PW91 predicts that the NiPtSiGe(001) surface (space group P2_1, #4) (14.1 Å thin film) (remark: doubtful: it includes the strain energy of another functional's geometry) has a surface energy of 1.08 J/m2.
GGA-PBE predicts that the NbP(110) surface (space group I4_1md, #109) (5.9 Å thin film) has a surface energy of 2.16 J/m2.
GGA-PBE predicts that the AlFeCo2(110) surface (space group Fm-3m, #225) (4.0 Å thin film) (remark: doubtful: it includes the strain energy of another functional's geometry) has a surface energy of 2.66 J/m2.
DFT-LDA predicts that the beta-Si3N4(0001) surface (space group P6_3/m, #176) (4.4 Å thin film) (remark: doubtful: it includes the strain energy of another functional's geometry) has a surface energy of 3.24 J/m2. When Si3N4 (phase not stated) is measured, the mean surface energy is 1.8 J/m² (clean powder).
PET-OMat-S (machine-learned potential) predicts that the Nb2AsP(010) surface (space group Imm2, #44) (6.8 Å thin film) has a surface energy of 2.31 J/m2.
GGA-PBE predicts that the (010) surface of MnVP2 (space group Pmn21) (15.8 Å film) (remark: doubtful: it includes the strain energy of another functional's geometry) has a surface energy of 2.45 J/m2.
GGA-PBEsol predicts that the (100) surface of CsTlP2S6 (space group Imm2) (10.6 Å film) has a surface energy of 0.10 J/m2.
EAM (force field) gives the NiFe(11-20) surface (space group P-6m2, #187) (7.6 Å thin film) a surface energy of 1.88 J/m2.
WC gives the (100) surface of CoCu4 (space group C2/m) (7.3 Å film) (remark: doubtful: it includes the strain energy of another functional's geometry) a surface energy of 2.39 J/m2.
GGA-PBEsol predicts that the CdMgSe2(110) surface (space group I-42d, #122) (17.0 Å thin film) has a surface energy of 0.42 J/m2.
GGA-PBEsol gives the (11-20) facet of silver subfluoride (Ag2F) (space group P-3m1, #164) (7.4 Å thin film) a surface energy of 0.80 J/m2.
MACE-MPA-0 (machine-learned potential) predicts that the (010) surface of MoAg (space group P21/m) (8.2 Å film) has a surface energy of 1.56 J/m2.
GGA-PBEsol predicts that the TiHfO4(100) surface (space group Pmn2_1, #31) (5.9 Å thin film) (remark: doubtful: it includes the strain energy of another functional's geometry) has a surface energy of 0.40 J/m2.
PBE+D3 gives the SiO2(100) surface (space group I4_1/amd, #141) (3.5 Å thin film) (remark: doubtful: it includes the strain energy of another functional's geometry) a surface energy of 1.06 J/m2. In the lab, SiO2 (phase not stated) shows a mean surface energy of 0.307 J/m² (silica).
GGA-PBEsol gives the Os2LuSi2(100) surface (space group I4/mmm, #139) (6.2 Å thin film) a surface energy of 2.65 J/m2.
DFT-LDA predicts that the matlockite PbFCl(100) surface (space group P4/nmm, #129) (4.0 Å thin film) has a surface energy of 0.35 J/m2.